{"compound": "monoclinic Cd₅ZnSeS₃Te₂", "space_group": "Cm", "system": "-1% biaxial strain in the (010) plane", "method": "HSE", "lowest ω_opt(Γ) (< 0 if imaginary) [cm-1]": 35.01}